Q: What does rev-vdW-DF2 give for an ordered monolayer of the amine C10H6F17N (R-NH2 → RNH2*, R = 1H,1H,2H,2H-perfluorodecyl) on bare RuAl(110) (2.28 molecules per nm², 2 per cell) (remark: this kind of calculation missed its lab check; r2SCAN+rVV10's magnetism here may be an artefact)?
A: The d$_{SAM}$ (top uncoated-surface atom to top adsorbate atom, excl. H) is 10.4 Å.

Task: estimate the rev-vdW-DF2//r2SCAN+rVV10 result for hydroxylated β-Ga$_2$O$_3$(010) (5.8 terminal + 5.8 bridging OH per nm²) with adsorbed XeF$_2$ (coverage 0.73 per nm², reacted: split into Xe (unbound) and 2 × F (on Ga), 2 Xe-F bonds opened) (remark: not checked against measurements; other products may be lower).
Answer: ΔE$_{ads}$, reactive, from the gas phase (exothermic < 0) -1.09 eV

Q: What does r2SCAN give for Sr replacing Zr (SrZr) in HfO$_4$Zr (P2$_1$) (ordered alloy)?
A: The net atomic charge of Sr from Bader analysis, defect charge state +2 is 1.62 e, the net atomic charge of Sr from Bader analysis, defect charge state 0 is 1.59 e and the net atomic charge of Sr from Bader analysis, defect charge state -2 is 1.58 e.

Task: estimate the HISS result for one Cl atom replacing one O atom in amorphous In-Ga-Zn oxide (In:Ga:Zn atomic ratio 2:1:2) (O site coordinated by one Zn (1.88 Å), one Ga (2.07 Å) and two In (2.16, 2.34 Å) in the pristine host, Fermi level at CBM, relative to ½Cl$_2$ and ½O$_2$) (remark: a learned potential made the glass; not checked against measurements; one site in one model; includes a lasting rearrangement of the glass).
Answer: ΔE$_f$ (charge +1) 2.09 eV

Task: estimate the r2SCAN + Landauer transport result for Ru at the Σ = 9 (114)[1$\bar{1}$0] symmetric tilt grain boundary in bcc W (dopant on W site, 1.17 dopant atoms/nm²) (remark: this method missed its lab check on pure metals' clean boundaries; may not be converged).
Answer: RA_doped − RA_clean 0.050 fΩ m², area-specific resistance 1.37 fΩ m², mean reflection coefficient for electrons 54.4 % and Landauer conductance per unit area 0.3967 ×10¹⁵ S/m²

Q: What does rev-vdW-DF2 give for Al-terminated γ-TiAl(110) with one Al atom replaced by Rh at a depth of 2.7 Å (Miller indices refer to the four-atom cell) (remark: this method missed its lab check on pure metals)?
A: The Rh_Al defect formation energy with chemical potentials from solid Rh and solid Al is -0.65 eV and the E$_{seg}$ (vs. equivalent site 5.5 Å deep, negative when this site is preferred) is -0.06 eV.

Q: What does RPBE//rev-vdW-DF2 give for SiH(CH$_3$)$_3$(ads) → SiH(CH$_3$)$_2$(ads) + CH$_3$(ads) on Mo(110) at an acac precoverage of 2.3 nm⁻² (1.75 nm² cell, acac: acetylacetonate) (remark: the layer has a lower arrangement that the search missed; only an estimate, as no saddle converged; the clean surface's cell may differ in width; further bonds break past the saddle)?
A: The change in apparent activation energy relative to the clean surface, both measured from the gas phase is 1.01 eV.

Q: What does optB88-vdW//rev-vdW-DF2 give for Si$_3$H$_8$* → SiH$_3$SiH$_2$* + SiH$_3$* on the (100) face of CoSi, Co/Si-terminated, with 4.3 PF$_3$ nm⁻² preadsorbed (cell cross-section 1.17 nm^2) (remark: not checked against measurements)?
A: The reaction energy at infinite separation of the adsorbed species is -0.32 eV.

Q: What does r2SCAN ΔSCF give for Pb replacing Zn (PbZn) in cubic SZn (charge 0, atom: Zn with 4 S at 2.33 to 2.34 Å, 5.4 Å from the defect) (remark: such values missed their lab check, which had only other elements)?
A: The change in zinc 2p binding energy from its perfect-crystal value is 0.03 eV, the initial-state component of the zinc 2p XPS chemical shift, referenced to the defect-free host is 0.02 eV and the final-state contribution to the Zn 2p core-level shift relative to the perfect crystal is 0.01 eV.

Q: What does r2SCAN on a learned potential's geometries give for one additional H atom incorporated in an amorphous Ta$_4$N matrix (averaged over cells) (remark: a learned potential made the glass; too high, as those sites weren't relaxed in DFT)?
A: The median ΔE of the other sites relative to the lowest-energy site is 0.49 eV.

Task: estimate the PW6B95-D3(BJ)//ωB97X-D3(BJ) result for the gas-phase addition reaction Rh[MeC(NMe)2](CO) + H$_2$S → RhH[MeC(NMe)2](SH)(CO) (Me-amd: N,N'-dimethylacetamidinate) (remark: the same calculation in ωB97M-V missed its lab check on activation energies).
Answer: enthalpy of the singlet transition state for step 2 of 2 relative to the separated reactants at 298 K -100.5 kJ mol⁻¹

Task: estimate the rev-vdW-DF2 result for an ordered monolayer of the carboxylic acid C5H10O2 (R-COOH → RCOO* + ½ H2, R = butyl) on bare ZrN(100) (3.18 molecules per nm², 1 per cell) (remark: this kind of calculation missed its lab check; such tilts were far too large).
Answer: angle between the chain axis and the surface normal 93 deg

Q: What does r2SCAN give for a C dangling bond (backed by three Si, a C adatom over a second-layer C) with N in place of the C near the interface of SiO2 on the polar faces of 4H-SiC (0.4 Å into the amorphous SiO2 from interface 1, the Si face, (0001), of 4H-SiC against SiO2) (remark: one site in one model; a metastable level in HSE06; includes a wider rearrangement of the stack; the carrier is trapped on other atoms nearby; the same calculation in HSE06 missed its lab check)?
A: The 0/-1 CTL referenced to the 4H-SiC VBM is 1.61 eV.

Task: estimate the RPBE ΔSCF on r2SCAN+rVV10 geometries result for a Cl atom (in ClMoO2; bonded to Mo) of the adsorbed product of the step MoO2Cl2 → MoO2Cl* + Cl* on Au(111) (clean surface) (areal coverage of 0.86 per square nanometer) (remark: its lab check passed, but had no case like this; the real surface's full reconstruction is left out; the product may have lower forms).
Answer: binding energy of the Cl 2p3/2 photoemission line (zero at the Fermi level, calibrated using one measured line) 198.31 eV

Task: estimate the r2SCAN result for an In atom (with a share of the trapped electrons; neighbours O at 2.13, 2.15 and 2.24 Å; nearest metal Zn at 3.20 Å; 1.56 Å from the defect) at an O vacancy (charge 0; the missing O was bonded to 3 In; nearest metals In at 1.6 Å, In at 2.0 Å, In at 2.4 Å, Zn at 3.1 Å and In at 3.5 Å) in amorphous In-Zn-O with In:Zn = 2:1 (remark: not checked against measurements; a learned potential made the glass; with the core hole its sign may differ).
Answer: In 1s BE shift (initial state only) vs. mean In BE of the defect-free film 0.49 eV and initial-state indium 1s core-electron binding energy minus that of the same atom without the defect 1.01 eV

Task: estimate the LAK on r2SCAN geometries result for a Ga atom (bonded to 4 O; 3.53 Å from the defect) at interstitial H (charge -1; as H on metal; nearest metals In at 1.8 Å, In at 2.0 Å, In at 3.0 Å, In at 3.4 Å and Ga at 3.5 Å) in amorphous In-Ga oxide (In:Ga = 2:1) (remark: such values missed their lab check; a learned potential made the glass; usually not the lowest form at this charge; includes a lasting rearrangement of the glass).
Answer: nuclear quadrupole coupling constant C_Q of ⁷¹Ga -12.8 MHz

Task: estimate the HSE06 result for Si replacing Y (SiY) in cubic O$_3$Y$_2$ (Y site with O coordination number 6 and average bond distance 2.28 Å, supercell moment 1 μB for charge +2, 0 μB for charge +1) (remark: such energies were too low in their lab check).
Answer: vertical PL energy, conduction band electron captured by the defect at q = +2 3.66 eV

Q: What does PBE0-D3(BJ)//ωB97X-D3(BJ) give for the reaction of TaCl$_5$ with CH$_3$CH$_2$OH to form Ta(CH$_3$CH$_2$O)Cl$_4$ and HCl in the gas phase (remark: the same calculation in ωB97M-V missed its lab check on activation energies)?
A: The enthalpy barrier at 298 K with respect to the free reactants on the singlet potential energy surface is -16.6 kJ mol⁻¹.

Task: estimate the r2SCAN ΔSCF on r2SCAN+rVV10 geometries result for a C atom (in C7H9Ru; bonded to 3 H and C) of the adsorbed product of the step Ru(EtCp)2 → Ru(EtCp)* + EtCp* on Ru(0001) (clean surface) (areal coverage of 0.99 per square nanometer) (remark: its lab check passed, but had no case like this; the product may have lower forms).
Answer: binding energy of the C 1s photoemission line (zero at the Fermi level, calibrated using one measured line) 284.82 eV

Q: What does r2SCAN give for an O atom (bonded to 2 Ga and 2 Zn; 2.74 Å from the defect) at an O vacancy holding one H (charge -1; as H on metal; the missing O was bonded to 3 Ga; nearest metals Ga at 1.7 Å, Ga at 1.8 Å, Ga at 2.2 Å, Zn at 2.9 Å and Ga at 3.1 Å) in amorphous Ga-Zn-O with Ga:Zn = 2:1 (remark: such values missed their lab check; a learned potential made the glass; metals trap two of the electrons)?
A: The ¹⁷O C_Q is 2.54 MHz and the EFG asymmetry parameter η is 0.70.

Q: What does LC-ωPBE-D3(BJ)/SMD//B3LYP-D4 give for the aqueous cleavage of the Al-As bond of Al(OH)2(H2O)-AsH2 (a cluster model of AlAs) by water (3 further explicit waters, in pure water, hydrolysis) (remark: this method missed its lab check; includes the metal's uptake of water; the metal may hold too few waters)?
A: The free energy of the pre-reaction complex with respect to the isolated reactants at 25 °C is -14.3 kJ mol⁻¹, the Gibbs energy of the first transition state relative to the separated reactants, Al-As breaks, 25 °C is 30.5 kJ mol⁻¹, the ΔG(INT) relative to reactants at infinite separation, bond broken, no new group other than water on the metal, 25 °C is 12.4 kJ mol⁻¹ and the relative free energy of the product complex (PC) at 25 °C, with the sum of the isolated reactants set to zero is -77.8 kJ mol⁻¹.

Task: estimate the r2SCAN result for Mg-substituted polar orthorhombic Hf$_{0.5}$Zr$_{0.5}$O$_2$ with Mg on 6.25% of cation sites and 3.12% of the O sites vacant to compensate it ((111) layer under equibiaxial strain of 0%, one Hf$_{15}$Zr$_{15}$Mg$_2$O$_{62}$ special quasi-random cell, domain-wall-free polarization reversal through the tetragonal phase) (remark: not checked against measurements; the tetragonal structure is distorted).
Answer: polarization reversal barrier 34.2 meV per formula unit, energy of the switched state relative to the initial state, with the dopant sites unchanged 5.5 meV per formula unit and c-axis spontaneous polarization, half the polarization change on switching 44.4 μC cm⁻²

Q: What does HSE06 give for P replacing N (PN) in w-AlN (total magnetic moment 0 μB for q = +2 and 1 μB for q = +1, metastable configuration at q = +2)?
A: The mass-weighted displacement ΔQ between charge states +2 and +1 is 6.05 amu^½ Å and the maximum displacement of any atom between the q = +2 and q = +1 geometries is 0.77 Å.

Task: estimate the r2SCAN+rVV10//rev-vdW-DF2 result for the step c-[CH$_2$CH$_2$CHCHCH](ad) → CpH(ad) + H(ad) on the (100) facet of Ir (remark: the same calculation in rev-vdW-DF2 missed its lab check).
Answer: reaction barrier measured from the adsorbed reactant 0.10 eV

Task: estimate the binary-encounter-Bethe (BEB) theory on G0W0 levels//ωB97X-D3(BJ) result for gaseous MnCl(CO)4 (name: tetracarbonylchloromanganese) (remark: not checked against measurements).
Answer: σ$_{ion}$ (total, electron impact, 10 eV) 0.188 Å², σ$_{ion}$ (total, electron impact, 12 eV) 0.827 Å², σ$_{ion}$ (total, electron impact, 15 eV) 2.18 Å², σ$_{ion}$ (total, electron impact, 20 eV) 5.28 Å², σ$_{ion}$ (total, electron impact, 30 eV) 11.1 Å² and σ$_{ion}$ (total, electron impact, 50 eV) 16.5 Å²

Q: What does r2SCAN give for a Ga atom (bonded to 4 O; 3.26 Å from the defect) at an O vacancy holding two H (charge 0; as two H on metals; the missing O was bonded to 2 In, 1 Ga and 1 Zn; nearest metals Zn at 1.7 Å, Ga at 2.0 Å, In at 2.8 Å, In at 2.8 Å and In at 3.2 Å) in amorphous 3:2:1 indium-gallium-zinc oxide (remark: not checked against measurements; a learned potential made the glass; includes a lasting rearrangement of the glass; with the core hole its sign may differ)?
A: The Ga 1s BE shift (initial state only) vs. mean Ga BE of the defect-free film is -0.04 eV and the initial-state gallium 1s core-electron binding energy minus that of the same atom without the defect is -0.38 eV.

Task: estimate the RPBE on r2SCAN geometries result for an Nb atom dissolved interstitially in amorphous TaB$_2$ (initially placed in the largest voids and relaxed, averaged over sites) (remark: not checked against measurements; a learned potential made the glass).
Answer: insertion energy relative to bulk Nb -0.27 eV

Q: What does r2SCAN+rVV10 give for the reaction N-Si(SiCl3)(NH2)2* + NH3 → N-Si(NH2)3* + SiHCl3 (co-reactant's ligand exchange; following N-H* + Si2Cl6 → N-Si(SiCl3)Cl2* + HCl and then N-Si(SiCl3)Cl2* + NH3 → N-Si(SiCl3)Cl(NH2)* + HCl and then N-Si(SiCl3)Cl(NH2)* + NH3 → N-Si(SiCl3)(NH2)2* + HCl; the grafted Si is bonded to one NH of the surface; SiCl3 = trichlorosilyl) on β-Si3N4(0001) with 6.0 NH2 and 6.0 NH per nm² (1.50 nm² cell)?
A: The reaction-induced change in the cell's outward surface dipole, with any gaseous byproduct removed, relative to the surface before the step is 0.48 e Å.

Task: estimate the binary-encounter-Bethe (BEB) theory on G0W0 levels//ωB97X-D3(BJ) result for gaseous MoCpBr2 (name: dibromo(cyclopentadienyl)molybdenum) (remark: not checked against measurements).
Answer: σ$_{ion}$ (total, electron impact, 50 eV) 25.6 Å², σ$_{ion}$ (total, electron impact, 70 eV) 26.2 Å², σ$_{ion}$ (total, electron impact, 100 eV) 24.9 Å², σ$_{ion}$ (total, electron impact, 200 eV) 19.1 Å², σ$_{ion}$ (total, electron impact, 500 eV) 11.0 Å² and σ$_{ion}$ (total, electron impact, 1000 eV) 6.59 Å²

Q: What does r2SCAN give for an In atom (with a share of the trapped electrons; neighbours O at 2.11, 2.22 and 2.59 Å; nearest metal Zn at 2.64 Å; 3.1 Å from the defect) at interstitial H (charge -1; as a hydroxyl; nearest metals In at 2.6 Å, In at 2.6 Å, Ga at 2.7 Å, Ga at 2.8 Å and Ga at 3.0 Å) in amorphous 1:2:1 indium-gallium-zinc oxide (remark: such values missed their lab check, which had only other elements; a learned potential made the glass; metals trap two of the electrons, and in HSE06 such forms are almost never as stable as charge +1; includes a lasting rearrangement of the glass)?
A: The ¹¹⁵In nuclear quadrupole coupling constant (C_Q) is -527 MHz and the EFG asymmetry parameter η is 0.72.

Task: estimate the harmonic transition-state theory on optB88-vdW//rev-vdW-DF2 result for the reaction SiH$_3$Cl* → SiH$_3$* + Cl* on Ni-terminated δ-Ni$_2$Si(100) (axes b < a < c) precovered with 2.9 CH$_2$CHCH$_2$ per nm² (cell cross-section 1.05 nm^2) (remark: the same calculation in rev-vdW-DF2 missed its lab check on clean surfaces' barriers; the barrier may be too high, as the path starts above the reactants' lowest state; the layer rearranges into a higher form than its reference, and a lower one may exist; the barrier may be too low, as DFT didn't follow the whole path).
Answer: log10 of the reactive sticking coefficient at 300 °C, neglecting site blocking by the layer -3.2

Task: estimate the HSE06 ΔSCF result for an O atom (bonded to 2 Ga at 1.91 to 2.02 Å and 2 In at 2.17 to 2.48 Å; 4.4 Å from the defect's centre; 4.4 Å into the amorphous InGaZnO4 from the interface) at an O vacancy (charge +2; 0.9 Å into the amorphous InGaZnO4 from the interface) in a stack of a-HfO$_2$/a-InGaZnO$_4$ stack (remark: atoms' shifts narrowly missed their lab check; one small model of the interface; includes a wider rearrangement of the stack).
Answer: O 1s binding energy shift with respect to the same atom without the defect 1.14 eV